bare (111)-oriented rhodium surface, O atom (in C5O5W; bonded to C and W) of the adsorbed product of the step W(CO)5* → W(CO)4* + CO* (earlier: W(CO)6 dissociates at its bond to CO), surface coverage 1.01 nm⁻² by RPBE ΔSCF on r²SCAN+rVV10 geometries (remark: its lab check passed, but had no case like this; the product may have lower forms) → oxygen 1s electron binding energy below the Fermi level after calibration against a single experimental peak 530.82 eV
hydroxylated β-Ga$_2$O$_3$(010) at a terminal OH coverage of 5.8 nm⁻² and a bridging OH coverage of 5.8 nm⁻², surface O atom (bonded to H and Ga, and to Hf of the adsorbate; 0.3 Å below the adsorbate-free surface's top heavy atom; one of 2 alike) beside the adsorbed product of the step O-H* + HfCl4 → O-HfCl3* + HCl, surface coverage 0.73 nm⁻² by HSE06 ΔSCF on r²SCAN+rVV10 geometries (remark: its lab check passed, but had no case like this; the product may have lower forms) → O 1s core-electron binding energy (CEBE) from the adsorbate-free substrate's vacuum level on a scale anchored to one measured line 537.60 eV, binding energy offset of the oxygen 1s photoemission peak from the substrate's own peak 1.84 eV
α-cristobalite SiO$_2$(101) surface with 4.9 single silanol groups per nm², surface O atom (bonded to Si, and to Hf of the adsorbate; 0.3 Å below the adsorbate-free surface's top heavy atom) beside the adsorbed product of the step O-H* + HfI4 → O-HfI3* + HI, surface coverage 0.61 nm⁻² by r²SCAN ΔSCF on r²SCAN+rVV10 geometries (remark: its lab check passed, but had no case like this; the product may have lower forms) → O 1s core-electron binding energy (CEBE) from the adsorbate-free substrate's vacuum level on a scale anchored to one measured line 537.12 eV, binding energy offset of the oxygen 1s photoemission peak from the substrate's own peak -0.85 eV, O 1s BE shift from the substrate line (initial-state part only) 0.03 eV, relaxation contribution to the O 1s chemical shift with respect to the substrate peak -0.88 eV
surface-hydroxylated (0001) α-Al$_2$O$_3$ (areal density of bridging OH = 15.3 nm⁻²), surface O atom (bonded to H and 2 Al, and to Ti of the adsorbate; donating 2 H bonds to O; level with the adsorbate-free surface's top heavy atom; one of 3 alike) beside intact adsorbed TiI4, surface coverage 0.73 nm⁻² by HSE06 ΔSCF on r²SCAN+rVV10 geometries (remark: its lab check passed, but had no case like this) → O 1s core-electron binding energy (CEBE) from the adsorbate-free substrate's vacuum level on a scale anchored to one measured line 535.93 eV, binding energy offset of the oxygen 1s photoemission peak from the substrate's own peak 1.77 eV
4H-SiC(0001) surface with one OH bonded to each topmost Si atom, surface O atom (bonded to H and Si, and to B of the adsorbate; donating an H bond to O; level with the adsorbate-free surface's top heavy atom) beside intact adsorbed BF3, surface coverage 1.02 nm⁻² by PBEsol ΔSCF on r²SCAN+rVV10 geometries (remark: its lab check passed, but had no case like this; an idealized termination) → O 1s core-electron binding energy (CEBE) from the adsorbate-free substrate's vacuum level on a scale anchored to one measured line 537.82 eV
amorphous HfO2 with 6.7 OH per nm², O atom (in CH3O3S; bonded to S) of reacted MeSO3H (split into CH3O3S (on Hf) and H (on O)), coverage 0.84 per nm² by r²SCAN ΔSCF on r²SCAN+rVV10 geometries (remark: its lab check passed, but had no case like this; one small patch, and a learned potential made the glass; other products may be lower) → O 1s core-electron binding energy (CEBE) from the adsorbate-free substrate's vacuum level on a scale anchored to one measured line 536.23 eV, binding energy offset of the oxygen 1s photoemission peak from the substrate's own peak 1.88 eV, O 1s BE shift from the substrate line (initial-state part only) 0.63 eV, relaxation contribution to the O 1s chemical shift with respect to the substrate peak 1.25 eV
bare non-crystalline InGaZnO$_4$, surface O atom (bonded to Ga, Zn and In, and to Mo of the adsorbate; 1.9 Å below the adsorbate-free surface's top heavy atom) beside intact adsorbed MoO2Cl2, surface coverage 0.86 nm⁻² by HSE06 ΔSCF on r²SCAN+rVV10 geometries (remark: its lab check passed, but had no case like this; one small patch, and a learned potential made the glass; partly dissociated, with a bond stretched by over 18%; at best metastable, as a reacted form is lower) → O 1s core-electron binding energy (CEBE) from the adsorbate-free substrate's vacuum level on a scale anchored to one measured line 536.38 eV, binding energy offset of the oxygen 1s photoemission peak from the substrate's own peak 0.33 eV
amorphous Al$_2$O$_3$ MIM capacitor with W(110) electrodes, O atom (bonded to 4 Al at 1.87 to 2.05 Å; 3.7 Å into the amorphous Al2O3 from the electrode's outer plane) in a stack by LAK ΔSCF on r²SCAN geometries (remark: atoms' shifts narrowly missed their lab check; one small model of the interface; the stack has a lower, rebuilt form; the oxide's binding energies are probably too high) → O 1s CEBE (zero at E$_F$, scale calibrated to one measured line) 532.18 eV
clean Si(100)-p(2×2) with buckled dimers, O atom (bonded to C, and to Si of the surface; O-C 1.20 Å, O-surface Si 1.95 Å) of intact adsorbed Cr(CO)6, surface coverage 0.85 nm⁻² by PBEsol ΔSCF on r²SCAN+rVV10 geometries (remark: its lab check passed, but had no case like this; less sure, as electrons probably drifted into a level that the hole pulls down) → O 1s core-electron binding energy (CEBE) from the adsorbate-free substrate's vacuum level on a scale anchored to one measured line 538.73 eV
0.25 ML O(fcc)/Ir(111)-(2×2), surface O atom (bonded to 3 Ir, and to Al of the adsorbate; 0.1 Å above the adsorbate-free surface's top heavy atom) beside intact adsorbed AlMe2(OiPr), surface coverage 0.98 nm⁻² by RPBE ΔSCF on r²SCAN+rVV10 geometries (remark: its lab check passed, but had no case like this; at best metastable, as a reacted form is lower) → oxygen 1s electron binding energy below the Fermi level after calibration against a single experimental peak 530.57 eV
(111)-oriented CoSi$_2$ with a bare surface ending in the atomic planes Si, Co, Si, O atom (bonded to C, and to Si of the surface) of intact adsorbed CF3COOH, surface coverage 0.91 nm⁻² by RPBE ΔSCF on r²SCAN+rVV10 geometries (remark: its lab check passed, but had no case like this; at best metastable, as a reacted form is lower) → oxygen 1s electron binding energy below the Fermi level after calibration against a single experimental peak 531.81 eV
Ru(0001)-p(2×2)-O (θ = 1/4, hcp sites), O atom (bonded to 3 Ru of the surface) of reacted N2O (split into N2 (on Ru) and O (on Ru)), surface coverage 0.99 nm⁻² by RPBE ΔSCF on r²SCAN+rVV10 geometries (remark: other products may be lower) → oxygen 1s electron binding energy below the Fermi level after calibration against a single experimental peak 530.07 eV